1. monoclinic ordered Ga$_{0.875}$Al$_{0.125}$P$_{0.375}$As$_{0.625}$ (Pm), -2% biaxial strain in the (001) plane: GGA-PBEsol longest center-to-vertex distance in the Al coordination polyhedron 2.413 Å, ε$_{zz}$ (z normal to the (001) plane) 0.972 %
2. triclinic Ga$_{3}$Al$_{3}$AsP$_{5}$ (P1), at 1 GPa: GGA-PBE longest center-to-vertex distance in the Al coordination polyhedron 2.448 Å, relative volume variation -1.258 %
3. monoclinic PdCu$_{4}$Al$_{4}$Sn (Cm), +0.5% biaxial strain in the (001) plane: GGA-PBEsol longest center-to-vertex distance in the Al coordination polyhedron 3.165 Å, ε$_{zz}$ (z normal to the (001) plane) -0.543 %
4. monoclinic ordered Ga$_{0.5}$Al$_{0.5}$As (Cm), +1.6% biaxial strain in the (100) plane: GGA-PBEsol longest center-to-vertex distance in the Al coordination polyhedron 2.484 Å, ε$_{zz}$ (z normal to the (100) plane) -0.708 %
5. θ-Al2O3 (C2/m), -1.5% biaxial strain in the (001) plane: GGA-PBEsol longest center-to-vertex distance in the Al coordination polyhedron 1.975 Å, ε$_{zz}$ (z normal to the (001) plane) 0.904 %
6. AlH3 (Pnnm), -1.5% biaxial strain in the (010) plane: GGA-PBEsol longest center-to-vertex distance in the Al coordination polyhedron 1.773 Å, ε$_{zz}$ (z normal to the (010) plane) 0.809 %
7. orthorhombic ordered In$_{0.75}$Al$_{0.25}$P$_{0.75}$As$_{0.25}$ (Amm2), at 3 GPa: GGA-PBE longest center-to-vertex distance in the Al coordination polyhedron 2.676 Å, relative volume variation -3.692 %
8. orthorhombic Ga$_{2}$AlSb$_{3}$ (Imm2), -3% uniaxial strain along [100]: GGA-PBEsol longest center-to-vertex distance in the Al coordination polyhedron 2.669 Å, mean lateral strain ε$_{lat}$ 0.725 %
9. monoclinic YScAlInN$_{4}$ (Cm), +2.4% uniaxial strain along [001]: r²SCAN longest center-to-vertex distance in the Al coordination polyhedron 2.146 Å, mean lateral strain ε$_{lat}$ -0.520 %
10. monoclinic In$_{2}$Ga$_{3}$AlP$_{6}$ (Cm), at 6 GPa: r²SCAN longest center-to-vertex distance in the Al coordination polyhedron 2.580 Å, relative volume variation -7.178 %
11. orthorhombic IrCo$_{2}$Al (Immm), -1.5% uniaxial strain along [100]: GGA-PBEsol longest center-to-vertex distance in the Al coordination polyhedron 2.488 Å, mean lateral strain ε$_{lat}$ 0.513 %
12. orthorhombic ordered TiGa$_{0.5}$Al$_{0.5}$ (Cmmm), +0.75% uniaxial strain along [010]: GGA-PBE longest center-to-vertex distance in the Al coordination polyhedron 2.842 Å, mean lateral strain ε$_{lat}$ -0.243 %
13. monoclinic AgCuAl$_{3}$ (P2/m), +1% uniaxial strain along [100]: GGA-PBEsol longest center-to-vertex distance in the Al coordination polyhedron 3.016 Å, mean lateral strain ε$_{lat}$ -0.274 %
14. orthorhombic MnAl$_{6}$, +2.25% biaxial strain in the (001) plane: GGA-PBE longest center-to-vertex distance in the Al coordination polyhedron 3.047 Å, ε$_{zz}$ (z normal to the (001) plane) -1.549 %
15. orthorhombic InAl$_{5}$Sb$_{6}$ (C222), +1.2% uniaxial strain along [100]: GGA-PBEsol longest center-to-vertex distance in the Al coordination polyhedron 2.689 Å, mean lateral strain ε$_{lat}$ -0.394 %
16. monoclinic ordered Sc$_{0.6}$Al$_{0.4}$N (C2/m), -1.5% biaxial strain in the (100) plane: GGA-PBEsol longest center-to-vertex distance in the Al coordination polyhedron 2.139 Å, ε$_{zz}$ (z normal to the (100) plane) 0.783 %